With BKS (force field), we obtain for SiO2 (space group I4_1/amd) an energy relative to the P213 structure of -155.3 meV/atom.

With PBE, we obtain for ordered Hf0.5Ti0.5O2 (space group I-4m2) a volume of 12.9 Å³/atom.